Simulation summary

[r2SCAN, harmonic] Al3 Ga4 Th2 (Cmce, No. 64), element: Al: root-mean-square displacement of Al along one axis at 298 K by r2SCAN = 0.099 Å
[r2SCAN, harmonic] Al3 Pd1 Th1 (I4mm, No. 107), element: Al: root-mean-square displacement of Al along one axis at 298 K by r2SCAN = 0.084 Å